Simulation summary

Sn at the Σ11 (113)[1-10] symmetric tilt grain boundary in bcc Mo, substituting for Mo, 3.04 solute atoms per nm²; r2SCAN; minimum Sn-Mo internuclear distance: 2.80 Å; Bader-analysis charge state of the tin solute (negative = electrons gained): -0.10 e; additional expansion perpendicular to the boundary plane vs. the clean boundary: 0.11 Å
4H-SiC in P63mc, B on C's site next to Ge on Si's site, in its lowest form at each charge; HSE06 (remark: not checked against measurements); lowest eigenvalue of the elastic dipole tensor in charge state 0 (positive for lattice expansion): 4.3 eV; second-largest principal component of the elastic dipole tensor for charge state 0 (positive if the defect expands the lattice): 14.0 eV; largest principal value of the elastic dipole tensor in charge state 0 (positive for lattice expansion): 14.4 eV
a single Bi adatom on Zn(0001); transition-state theory on PBEsol with r2SCAN+rVV10's prefactor (remark: the same calculation in r2SCAN+rVV10 missed its lab check on barriers; only a scale, as the barrier is under 3 kT); single-path hopping rate in the most favorable direction at 250 °C: 1.6e+11 s⁻¹; single-path hopping rate in the most favorable direction at 400 °C: 2.6e+11 s⁻¹
hexagonal BN, silicon-boron pair (Si$_\text{B}$–B$_\text{N}$), at the measured lattice, charge -1, atom: B with 2 B at 1.60 Å and 1 Si at 1.75 Å, part of the defect; r2SCAN; B Bader charge q (ground state): -0.41 e; Δq$_{Bader}$(B) relative to the pristine bulk: -2.63 e
bare In$_{0.5}$Ga$_{0.5}$As(110) surface, I atom (bonded to In of the surface) of reacted SiH2I2 (split into H2ISi (on As) and I (on In)), surface concentration Γ = 0.69 nm⁻²; PBEsol ΔSCF on r2SCAN+rVV10 geometries (remark: not checked against measurements; the alloy is an ordered stand-in; other products may be lower); I 3d5/2 binding energy shift relative to I bonded to Si in gas-phase SiH$_{2}$I$_{2}$: -2.87 eV
Ho-doped polar orthorhombic ZrO$_{2}$ (Pca2₁) with Ho on 6.25% of cation sites and charge-compensating vacancies on 1.56% of O sites, unstressed, disorder represented by a single Zr$_{30}$Ho$_{2}$O$_{63}$ quasirandom cell; LDA (remark: not checked against measurements); a-axis length: 5.221 Å; b-axis lattice parameter: 5.031 Å; unit-cell dimension along the c axis: 5.059 Å
non-crystalline Ga-Zn oxide of metal composition Ga:Zn = 5:1, Ga atom (neighbours O at 1.85, 1.88, 1.90 and 1.94 Å; nearest metal Ga at 2.87 Å; 3.09 Å from the defect) at interstitial H (charge +1; as a hydroxyl; nearest metals Ga at 2.4 Å, Zn at 2.5 Å, Ga at 3.0 Å, Ga at 3.1 Å and Ga at 3.2 Å); HSE06 ΔSCF on r2SCAN geometries (remark: not checked against measurements; a learned potential made the glass; without the cell's charged background, about 0.2 eV higher per unit of positive charge); ΔBE(Ga 2p) relative to the Ga mean in the defect-free film: 0.44 eV
amorphous In-Zn oxide (In:Zn = 2:1), Zn atom (neighbours O at 2.11, 2.12, 2.15 and 2.25 Å; H at 1.64 Å; nearest metal Zn at 3.14 Å; 1.64 Å from the defect) at interstitial H (charge -1; as H on metal; nearest metals Zn at 1.6 Å, Zn at 2.4 Å, In at 2.7 Å, In at 3.3 Å and In at 3.4 Å); LAK on r2SCAN geometries (remark: such values missed their lab check; a learned potential made the glass; usually not the lowest form at this charge); ⁶⁷Zn NMR quadrupolar coupling parameter C_Q: -20.4 MHz; EFG asymmetry parameter η: 0.71